Computed values

In experiments on SiO2 (α-quartz, P3121), the formation enthalpy is -217.5 kcal/mol (rotating-bomb calorimetry). At the LDA level, SiO2 [C2] (remark: doubtful: it includes the strain energy of another functional's geometry) shows an enthalpy of formation of -2.99 eV/atom. At the PET-OMat-S (machine-learned potential) level, In2PSb [R3m] shows an enthalpy of formation of -0.12 eV/atom. According to GGA-PBE, monoclinic ordered Mg0.375Zn0.625Te [Pm] (remark: doubtful: it includes the strain energy of another functional's geometry) has an enthalpy of formation of -0.59 eV/atom. At the LDA level, monoclinic ordered Sc0.5In0.25Al0.25N [P2/m] shows an enthalpy of formation of -1.45 eV/atom. According to GGA-PBEsol, Cd2AsI [R-3m] has an enthalpy of formation of -0.24 eV/atom. At the PET-MAD-S 1.6 (machine-learned potential) level, orthorhombic Na2SnBr3I3 [Fmm2] shows an enthalpy of formation of -1.11 eV/atom. According to MACE-MPA-0 (machine-learned potential), tetragonal Ce2RuAlO6 [I4/m] has an enthalpy of formation of -2.77 eV/atom. At the SevenNet-0 (machine-learned potential) level, tetragonal Mn3Co3Ni2 [P4mm] (remark: doubtful: it relaxed to a cell whose proportions differ from the given one's by over 8%) shows an enthalpy of formation of 0.09 eV/atom. At the GGA-PBE level, Li2SrNb2O7 [I4/mmm] (remark: doubtful: it includes the strain energy of another functional's geometry) shows an enthalpy of formation of -2.65 eV/atom. At the r2SCAN+rVV10 level, tetragonal CsLaBi2O7 [P4/mmm] (remark: doubtful: it includes the strain energy of another functional's geometry) shows an enthalpy of formation of -1.78 eV/atom. At the LDA level, TaWMo2S8 [P3m1] (remark: doubtful: it includes the strain energy of another functional's geometry) shows an enthalpy of formation of -1.10 eV/atom. According to r²SCAN, hexagonal Ti3AlGe2 [P63/mmc] (remark: doubtful: it includes the strain energy of another functional's geometry) has an enthalpy of formation of -0.33 eV/atom. At the GGA-PBE level, trigonal NbSiC2 [P3m1] shows an enthalpy of formation of 0.00 eV/atom. According to GGA-PBE, rhombohedral Y3AlN4 [R-3m] has an enthalpy of formation of -1.41 eV/atom. According to revTPSS, Fe3Co2Pt [P4/mmm] has an enthalpy of formation of -0.10 eV/atom. According to r²SCAN, tetragonal BaLa2HfO6 [P4/mmm] (remark: doubtful: it includes the strain energy of another functional's geometry) has an enthalpy of formation of -2.60 eV/atom. According to PET-OMat-S (machine-learned potential), trigonal Al2InN3 [P-3m1] has an enthalpy of formation of -0.63 eV/atom. At the PBE+U level, tetragonal Ir2MnF12 [I-42d] shows an enthalpy of formation of -2.06 eV/atom. According to GGA-PBEsol, tetragonal ScSbO4 [P-4m2] has an enthalpy of formation of -2.20 eV/atom. According to PET-OMAD-S (machine-learned potential), tetragonal In2PN [P-4m2] has an enthalpy of formation of 0.03 eV/atom. At the SevenNet-0 (machine-learned potential) level, HgInO2 [P4mm] (remark: doubtful: it includes the strain energy of another functional's geometry) shows an enthalpy of formation of -0.70 eV/atom. At the MACE-MPA-0 (machine-learned potential) level, monoclinic ZrGe2SiO8 [C2] shows an enthalpy of formation of -2.41 eV/atom. At the GGA-PBEsol level, rhombohedral NaTaS3 [R3c] shows an enthalpy of formation of -0.95 eV/atom. At the PBE+D3 level, orthorhombic LiCH3Se3 [Pna21] (remark: doubtful: it includes the strain energy of another functional's geometry) shows an enthalpy of formation of -0.05 eV/atom.